DFT results

Q: What does B3LYP-D4/C-PCM give for the second transition state in the aqueous cleavage of the Ge-Cl bond of Ge(OH)3-Cl by OH⁻ (3 further explicit waters, etchant at 1 mol/L, associative path; at this point: H transfer)?
A: The Ge–Cl(leaving group) distance is 2.396 Å and the magnitude of the imaginary wavenumber is 804 1/cm.

Q: What does ωB97X-D3(BJ) give for the gas-phase ligand-exchange TS for GeCl4 + Al(C2H5)3 → GeCl3CH2CH3 + Al(C2H5)2Cl (on the S = 0 spin surface)?
A: The Ge···Cl separation in the bond undergoing cleavage is 2.23 Å, the Mayer bond order (MBO) of the Ge–Cl bond being broken is 0.75, the Al···C separation in the bond undergoing cleavage is 2.05 Å, the Mayer bond order (MBO) of the Al–C bond being broken is 0.72, the length of the developing germanium–carbon bond is 2.54 Å and the Mayer bond order of the incipient Ge···C bond is 0.36.

Q: What does ωB97X-D3(BJ) give for the exchange reaction GeCl4(g) + Zn(C2H5)2(g) → GeCl3CH2CH3(g) + Zn(C2H5)Cl(g)?
A: The internuclear separation of the reacting Ge–Cl bond in the first reactant is 2.11 Å, the Mayer bond order of the reacting Ge-Cl bond in the first reactant is 1.12, the Ge partial charge in the first reactant (Hirshfeld scheme) is 0.42 e, the Zn–C interatomic distance for the bond undergoing reaction in the second reactant is 1.96 Å, the Mayer bond order (MBO) of the reactive Zn–C bond in the second reactant is 0.97 and the Hirshfeld charge on Zn in the second reactant is 0.48 e.

Task: estimate the PBE0-D3(BJ) result for gaseous GeCl3.
Answer: d(Ge-Cl), centre to ligand 2.149 Å, intrinsic atomic orbital (IAO) charge of the central Ge atom 0.78 e and Q_Bader of the central Ge 1.49 e

Task: estimate the ωB97X-D3(BJ) result for the exchange reaction GeCl4(g) + SiH(CH3)3(g) → GeHCl3(g) + SiCl(CH3)3(g).
Answer: internuclear separation of the reacting Ge–Cl bond in the first reactant 2.11 Å, Mayer bond order of the reacting Ge-Cl bond in the first reactant 1.12, Ge partial charge in the first reactant (Hirshfeld scheme) 0.42 e, Si–H interatomic distance for the bond undergoing reaction in the second reactant 1.49 Å, Mayer bond order (MBO) of the reactive Si–H bond in the second reactant 0.94 and Hirshfeld charge on Si in the second reactant 0.36 e

Q: What does PBE0-D3(BJ) give for gaseous GeCl2(NMe2)2?
A: The d(Ge-Cl), centre to ligand is 2.156 Å, the d(Ge-N), centre to ligand is 1.802 Å, the intrinsic atomic orbital (IAO) charge of the central Ge atom is 1.17 e and the Q_Bader of the central Ge is 2.07 e.